Within r2SCAN+rVV10, the reaction Si-O + H2O → Si-OH + H-O of one molecule with one Si-O bond in vitreous La2Si2O7 (one representative site: d(Si–O) = 1.64 Å, attacked Si neighbors 4 O, leaving O neighbors 1 Si + 2 La, ∠Si–O–X = 95°, 118° from this bond) (remark: this method missed its lab check on reaction energies; a learned potential made the glass; other bonds change too; the search is unsure in glasses with a metal) is found to have a free energy of reaction (each gas at 1 bar, 25 °C) of 0.54 eV, a free energy of reaction (each gas at 1 bar, 400 °C) of 1.16 eV and a free energy of reaction (each gas at 1 bar, 900 °C) of 1.95 eV.

Within r2SCAN+rVV10, the reaction Si-CH3 + HBr → Si-Br + CH4 of one molecule with one Si-CH3 bond in organosilicate glass (SiCOH) with two methyl groups to three Si (modelled as Si27C18O45H54) (at one 1.83 Å bond picked as typical, with the attacked Si bonded to 3 O and 1 C, and the leaving C to 3 H and 1 Si at angles of 109°, 110° and 113° to the bond) (remark: this method missed its lab check on reaction energies; the glass is a bond-switching model) is found to have a free energy of reaction (each gas at 1 bar, with the by-product removed to the gas, 25 °C) of -0.79 eV, a free energy of reaction (each gas at 1 bar, with the by-product removed to the gas, 400 °C) of -0.71 eV and a free energy of reaction (each gas at 1 bar, with the by-product removed to the gas, 900 °C) of -0.58 eV.

The reaction Si-N + NH3 → Si-NH2 + H-N of one molecule with one Si-N bond in vitreous Si2N2O (one site picked for a low product, d(Si–N) = 1.87 Å, CN(attacked Si) = 1 O + 3 N, CN(leaving N) = 3 Si, ∠Si–N–Si = 89° and 153° to this bond) was studied in r2SCAN+rVV10 (remark: this method missed its lab check on reaction energies; a learned potential made the glass), where its free energy of reaction (each gas at 1 bar, 25 °C) equals -0.57 eV, its free energy of reaction (each gas at 1 bar, 400 °C) equals 0.06 eV and its free energy of reaction (each gas at 1 bar, 900 °C) equals 0.85 eV.

Within r2SCAN+rVV10, the reaction Si-O + HF → Si-F + H-O of one molecule with one Si-O bond in a-SiOₓ (x = 1.75, Si40O70 model) (breaking one 1.63 Å bond, chosen for its low saddle-point energy, between an attacked Si with 4 O ligands and a leaving O linking 2 Si at an angle of 119°) (remark: this method missed its lab check on reaction energies; the glass is a bond-switching model; the attacked bond doesn't fully break) is found to have a free energy of reaction (each gas at 1 bar, 25 °C) of 0.40 eV, a free energy of reaction (each gas at 1 bar, 400 °C) of 0.97 eV and a free energy of reaction (each gas at 1 bar, 900 °C) of 1.72 eV.

Within r2SCAN+rVV10, the reaction P-O + HCl → P-Cl + H-O of one molecule with one P-O bond in Si32P4O74 model of phosphosilicate glass with one phosphorus atom per eight silicon atoms (at a representative 1.56 Å P–O bond, attacked P coordinated by 4 O, leaving O by 1 P and 1 Si, P–O–Si angle 144°) (remark: this method missed its lab check on reaction energies; the glass is a bond-switching model) is found to have a free energy of reaction (each gas at 1 bar, 25 °C) of 1.12 eV, a free energy of reaction (each gas at 1 bar, 400 °C) of 1.69 eV and a free energy of reaction (each gas at 1 bar, 900 °C) of 2.43 eV.

Within r2SCAN+rVV10, the reaction Zn-O + H2O → Zn-OH + H-O of one molecule with one Zn-O bond in amorphous InGaZnO4 (at one 1.98 Å bond picked as typical, with the attacked Zn bonded to 4 O, and the leaving O to 3 Zn and 1 In at angles of 86°, 109° and 114° to the bond) (remark: this method missed its lab check on reaction energies; a learned potential made the glass; other bonds change too; the search is unsure in glasses with a metal; the molecule falls apart with no barrier; includes a lasting rearrangement of the glass) is found to have a free energy of reaction (each gas at 1 bar, 25 °C) of 1.25 eV, a free energy of reaction (each gas at 1 bar, 400 °C) of 1.90 eV and a free energy of reaction (each gas at 1 bar, 900 °C) of 2.73 eV.

The reaction Na-O + H2O → Na-OH + H-O of one molecule with one Na-O bond in vitreous Na2Si2O5 (attack at Na in 5-fold O coordination, breaking a typical 2.23 Å bond to O, which has 1 Si and 3 Na nearest neighbors and bond angles of 97°, 97° and 134° with that bond) was studied in r2SCAN+rVV10 (remark: this method missed its lab check on reaction energies; a learned potential made the glass; other bonds change too; the search is unsure in glasses with a metal; the attacked bond doesn't fully break), where its free energy of reaction (each gas at 1 bar, 25 °C) equals 0.87 eV, its free energy of reaction (each gas at 1 bar, 400 °C) equals 1.45 eV and its free energy of reaction (each gas at 1 bar, 900 °C) equals 2.16 eV.

Within r2SCAN+rVV10, the reaction Si-N + H2 → Si-H + H-N of one molecule with one Si-N bond in hydrogenated silicon nitride glass (SiN:H, H atomic fraction 20%) represented by Si44N62H26 (for cleavage of one 1.75 Å bond selected for a low transition-state energy, where the attacked Si has 4 N neighbors and the departing N has 3 Si neighbors, with angles of 116° and 133° to the bond at that N) (remark: this method missed its lab check on reaction energies; the glass is a bond-switching model; the attacked bond doesn't fully break) is found to have a free energy of reaction (each gas at 1 bar, 25 °C) of 0.28 eV, a free energy of reaction (each gas at 1 bar, 400 °C) of 0.79 eV and a free energy of reaction (each gas at 1 bar, 900 °C) of 1.48 eV.

Within r2SCAN+rVV10, the reaction Al-O + H2O → Al-OH + H-O of one molecule with one Al-O bond in amorphous Al2O3 (at one 1.95 Å bond picked as typical, with the attacked Al bonded to 5 O, and the leaving O to 3 Al at angles of 98° and 121° to the bond) (remark: this method missed its lab check on reaction energies; a learned potential made the glass; other bonds change too; the search is unsure in glasses with a metal; includes a lasting rearrangement of the glass) is found to have a free energy of reaction (each gas at 1 bar, 25 °C) of 1.45 eV, a free energy of reaction (each gas at 1 bar, 400 °C) of 2.13 eV and a free energy of reaction (each gas at 1 bar, 900 °C) of 3.01 eV.

Within r2SCAN+rVV10, the reaction Si-CH3 + H2O → Si-OH + CH4 of one molecule with one Si-CH3 bond in methyl-terminated OSG (SiCOH) with Me/Si = 1.0 (Si22C22O33H66 cell) (site selected as typical, Si–C distance 1.84 Å, first shell of 3 O and 1 C for the attacked Si, 3 H and 1 Si for the leaving C, Si–C–neighbor angles 111°, 111°, 111°) (remark: this method missed its lab check on reaction energies; the glass is a bond-switching model) is found to have a free energy of reaction (each gas at 1 bar, with the by-product removed to the gas, 25 °C) of -1.14 eV, a free energy of reaction (each gas at 1 bar, with the by-product removed to the gas, 400 °C) of -1.06 eV and a free energy of reaction (each gas at 1 bar, with the by-product removed to the gas, 900 °C) of -0.93 eV.

The reaction Al-O + HF → Al-F + H-O of one molecule with one Al-O bond in amorphous Zr2Al2O7 (at one 1.85 Å bond picked as typical, with the attacked Al bonded to 6 O, and the leaving O to 2 Al and 1 Zr at angles of 111° and 114° to the bond) was studied in r2SCAN+rVV10 (remark: this method missed its lab check on reaction energies; a learned potential made the glass; other bonds change too; the search is unsure in glasses with a metal; the molecule falls apart with no barrier; the attacked bond doesn't fully break), where its free energy of reaction (each gas at 1 bar, 25 °C) equals -0.01 eV, its free energy of reaction (each gas at 1 bar, 400 °C) equals 0.60 eV and its free energy of reaction (each gas at 1 bar, 900 °C) equals 1.39 eV.

Within r2SCAN+rVV10, the reaction B-O + NH3 → B-NH2 + H-O of one molecule with one B-O bond in Si30B8O72 model of borosilicate glass with four B for every 15 Si (at a representative 1.36 Å B–O bond, attacked B coordinated by 3 O, leaving O by 1 B and 1 Si, B–O–Si angle 125°) (remark: this method missed its lab check on reaction energies; the glass is a bond-switching model) is found to have a free energy of reaction (each gas at 1 bar, 25 °C) of 0.61 eV, a free energy of reaction (each gas at 1 bar, 400 °C) of 1.15 eV and a free energy of reaction (each gas at 1 bar, 900 °C) of 1.80 eV.